First-principles data

According to PBEsol, MgZn3Se3Te (P3m1) has a hole conductivity effective mass (directional harmonic mean) of 0.267 m_e, a Hill-averaged shear modulus G$_H$ of 22.08 GPa, a polycrystalline Young's modulus (Hill) of 58.46 GPa, a second-order elastic constant C$_{11}$ of 86.95 GPa and a second-order elastic constant C$_{12}$ of 42.32 GPa.

At the LDA level, ScAsS$_3$ (P2$_1$/m, No. 11) shows a hole conductivity effective mass (directional harmonic mean) of 0.643 m_e.